First-principles data

With GFN1-xTB (tight binding), we obtain for ordered Ge₀.₅Si₂.₅N₄ (space group I4̄, #82) (under biaxial strain of -3% in the (001) plane) (remark: doubtful) an electron effective mass of 1.09 m_e.